Pd₅Ag₂As [I4/mmm], (110) biaxial strain, ε = -0.75% | DFT-r2SCAN | strain normal to the (110) plane: 1.277 %